{"formula": "LiAlP2S6", "sg": "C2/c", "case": "sheet, 2 layers", "xc": "DFT (r2SCAN)", "valence band maximum below the vacuum level [eV]": 6.71}
{"formula": "Ti2NSb", "sg": "P63/mmc", "case": "(11-20) surface, 8.0 Å film", "xc": "DFT-PBEsol", "work function φ [eV]": 3.92}
{"formula": "Mg8Rh2Au", "sg": "C2/m", "case": "(001) surface, 12.4 Å film", "xc": "hybrid DFT (HSE06)", "remark": "doubtful", "electronic DOS in a window of about ±0.2 eV centered on the Fermi energy [states/eV per atom]": 0.286}
{"formula": "manganese(II) fluorosulfate (MnS2O6F2)", "sg": "P-3", "xc": "LDA+U+SOC", "remark": "doubtful", "mh* (harmonic average over directions) [m_e]": 3.255}
{"formula": "Ag5Pt7", "sg": "C2/m", "case": "(001) slab, 20.6 Å thick", "xc": "r2SCAN+SOC", "work function φ [eV]": 5.26}
{"formula": "BeS2Se2Zn3", "sg": "Cmm2", "xc": "DFT (r2SCAN)", "heat of formation [eV/atom]": -0.94}
{"formula": "AsGe2O7Sn2", "sg": "Cm", "case": "large pair separation", "xc": "optB86b-vdW", "remark": "doubtful: it includes the strain energy of another functional's geometry", "defect–defect interaction energy (negative if attractive) [eV]": -1.298}
{"formula": "InNa5S4", "sg": "P2_1/m", "case": "Vac_Na[0] center (site 3 of 4), 40-atom host supercell", "xc": "DFT (LDA)", "remark": "doubtful", "net spin magnetic moment per cell [μB]": 0.239, "largest local magnetic moment (spin contribution) [μB]": 0.030}
{"formula": "Au2Ca3In8Ir2Sr", "sg": "Cm", "xc": "HISS", "electronic DOS in a window of about ±0.4 eV centered on the Fermi energy [states/eV per atom]": 0.359}
{"formula": "HfN4Ti5Zr2", "sg": "Pmm2", "case": "O_N center (next to 1 Hf and 5 Ti), 1/12 substitution", "xc": "DFT (r2SCAN)", "a [Å]": 3.132, "cell parameter along the b axis [Å]": 7.391, "c-axis length [Å]": 7.118, "average bond length at the dopant site (6 nearest neighbors) [Å]": 2.175, "per-atom volume change ΔV/V0 [%]": -0.028}
{"formula": "AuCu2GaS4", "sg": "I-42m", "case": "neutral S-on-Au antisite, 32-atom cell, from the pure elements", "xc": "DFT-PBEsol", "defect formation enthalpy ΔHf [eV]": 1.19}
{"formula": "RbKSc2As2O", "sg": "I4mm", "xc": "DFT-PBEsol", "heat of formation [eV/atom]": -1.53}